Task: estimate the MS-PBEl result for BiSr4SbO (No. 63).
Answer: calculated bandgap 1.11 eV

Q: What does EV93 give for Ga substituting for Al in HfAuAl (F-43m) (1 in 16)?
A: The calculated maximum bandgap in the neighbourhood of the Fermi energy is 0.619 eV and the calculated gap between the highest occupied and lowest unoccupied levels is 0.619 eV.

Q: What does PET-MAD-S 1.6 (machine-learned potential) give for a neutral P_Sb center (site 6 of 6) in Ga2In2PSb3 (No. 8) (48-site supercell, all Δμ = 0 relative to the elemental phases)?
A: The energy of formation is -0.03 eV.

Task: estimate the HSE06 result for LiNaBa2Te2F2 (No. 115).
Answer: atomic volume 26.3 Å3/atom

Q: What does vdW-DF-cx give for a (110)-oriented FeTa5 surface (No. 123) (4.5 Å thick)?
A: The net spin moment is 0.00 μ_B/atom.

Task: estimate the PBEsol result for Al2GeS (No. 122).
Answer: Debye temperature (elastic) 388.9 K

Task: estimate the r²SCAN+D3(BJ) result for a two-dimensional (2D) nanosheet of W2STe3 (No. 6) (1 layer thick).
Answer: energy of cleavage 0.54 J m-2

Q: What does SevenNet-l3i5 (machine-learned potential) give for HfZr2TiS4O4 (C2)?
A: The highest phonon frequency at q = 0 for the cell used in the calculation is 775.7 1/cm.

Task: estimate the HSE06 result for Cd4HgS3Te2 (Cm).
Answer: calculated maximum bandgap in the neighbourhood of the Fermi energy 0.970 eV and calculated gap between the highest occupied and lowest unoccupied levels 0.970 eV

Task: estimate the PBEsol+DMFT result for a Sc_Ti center in AlTi2C MAX phase (Sc doping level: 25%).
Answer: maximum long-time d-shell magnetic moment in the paramagnetic phase 0.090 μ_B and largest unscreened (instantaneous) d-shell local moment 1.553 μ_B

Task: estimate the r2SCAN result for a (101) slab of Ta3B2 (roughly 9 angstroms thick).
Answer: electron work function 3.91 eV

Task: estimate the PBEsol result for TiHf4N5 (No. 87).
Answer: average DOS within approximately ±0.2 eV of the Fermi level 0.365 states/eV per atom, GH 168.9 GPa, VRH-averaged elastic modulus E 422.2 GPa, elastic tensor component C11 567.1 GPa, elastic tensor component C12 157.3 GPa and elastic tensor component C13 114.6 GPa